Computed values

crystal  symmetry  method  E$_{form}$ [eV atom⁻¹]
MgRbH$_{2}$F  P4/mmm, #123  WC  -1.40